Simulation summary

formula; space group; system; functional; remark; ionization potential (IP) [eV]
YTlGeBr₆; -; (11-20) film, ~14 Å thick, indexed on the ordered crystal's axes; GGA-PBEsol; -; 6.4
HfS₂; -; sheet; HISS; -; 7.5
BeHgS2; I-42d; (110) surface, 3.8 Å film; TASK; -; 6.7
(001)-oriented RbInPo surface; Cmcm; slab thickness = 11.0 Å; HSEsol; doubtful: this k-mesh is coarse for a metal; 3.6